Computed values

[r2SCAN] amorphous mixed oxide of indium, gallium and zinc in the atomic proportions 3:1:2, O atom (bonded to 2 In and 1 Zn at 1.90 to 2.06 Å), defect-free, quenched sample 3 (remark: such values missed their lab check; a learned potential made the glass): ¹⁷O C_Q = 5.88 MHz, electric field gradient asymmetry parameter = 0.26
[r2SCAN] a-Ga-Zn-O (cation ratio Ga:Zn = 5:1), Ga atom (neighbours O at 1.90, 1.90, 1.97 and 2.09 Å; H at 1.56 Å; nearest metal Ga at 2.92 Å; 1.56 Å from the defect) at interstitial H (charge -1; as H on metal; nearest metals Ga at 1.6 Å, Ga at 2.5 Å, Ga at 2.8 Å, Ga at 3.0 Å and Ga at 3.3 Å) (remark: not checked against measurements; a learned potential made the glass; usually not the lowest form at this charge; without the cell's charged background, about 0.2 eV higher per unit of positive charge; with the core hole its sign may differ): Ga 1s BE shift (initial state only) vs. mean Ga BE of the defect-free film = -0.53 eV, initial-state Ga 1s core-level binding energy shift relative to the same atom in the defect-free structure = -0.72 eV